Simulation summary

Compound  Space group  System  Theory  Remark  Result
trigonal CaCo₂O₆  P-31m  -  HSE06 hybrid DFT  doubtful: the result may have an error that comes from the set-up or the analysis  lowest optical-branch frequency at the BZ center (negative for an imaginary mode) -1332 cm⁻¹
RuO2  P42/mnm  -2.25% biaxial strain in the (001) plane  HSE06 hybrid DFT  -  lowest optical-branch frequency at the BZ center (negative for an imaginary mode) 191.4 cm⁻¹
rhombohedral RbCd₄P₂As  R-3m  (0001) in-plane biaxial strain of +1%  BEEF-vdW  -  lowest optical-branch frequency at the BZ center (negative for an imaginary mode) 33.83 cm⁻¹
BaNi2Ge2O7  I4/mmm  -  rigid-ion Morse (force field)  not the ground state  lowest optical-branch frequency at the BZ center (negative for an imaginary mode) 133.8 cm⁻¹
tetragonal CaPt₃B  P4mm  -  SevenNet-l3i5 (machine-learned potential)  -  lowest optical-branch frequency at the BZ center (negative for an imaginary mode) 76.49 cm⁻¹
monoclinic PdAu₄Sn  C2/m  (010) in-plane biaxial strain of +2.25%  DFT (PBEsol)  -  lowest optical-branch frequency at the BZ center (negative for an imaginary mode) 39.33 cm⁻¹
Mn4GaAl  Cmmm  -  PET-OMat-S (machine-learned potential)  -  lowest optical-branch frequency at the BZ center (negative for an imaginary mode) 203.9 cm⁻¹
ZrNi5  Cmmm  -  HSE06 hybrid DFT  -  lowest optical-branch frequency at the BZ center (negative for an imaginary mode) 133.3 cm⁻¹
tetragonal MgCdPt₂In₂  P-4m2  -  HSE06 hybrid DFT  -  lowest optical-branch frequency at the BZ center (negative for an imaginary mode) 74.36 cm⁻¹
orthorhombic Ni₄GaAlSn₂  Pmmm  -  r2SCAN meta-GGA  -  lowest optical-branch frequency at the BZ center (negative for an imaginary mode) 29.72 cm⁻¹
K2HgSnSe4  I-42m  -  r2SCAN meta-GGA  -  lowest optical-branch frequency at the BZ center (negative for an imaginary mode) 35.99 cm⁻¹; mean electronic dielectric constant ε∞ 5.741; static refractive index n(0) averaged over directions 2.396
Li2Ba2ZrS5  C2/m  -0.5% biaxial strain in the (001) plane  DFT (PBEsol)  -  lowest optical-branch frequency at the BZ center (negative for an imaginary mode) 52.28 cm⁻¹